non-crystalline 72.1ZnO·9.3In<sub>2</sub>O<sub>3</sub>·18.6WO<sub>3</sub> | r2SCAN (remark: a learned potential made the glass) | ε(0): 14.892